{"compound": "NaAlO2", "space_group": "Pna21", "method": "DFT (r2SCAN)", "remark": "signs depend on the cell's orientation", "piezoelectric tensor component e15 [C m⁻²]": -0.31, "piezoelectric tensor component e24 [C m⁻²]": -0.34, "piezoelectric tensor component e31 [C m⁻²]": -0.33, "piezoelectric tensor component e32 [C m⁻²]": -0.52, "piezoelectric tensor component e33 [C m⁻²]": 0.85}